Simulation summary

Compound	Theory	Spin moment at the Mn site [Bohr magnetons]
manganese(II) metasilicate clinopyroxene	revTPSS	4.11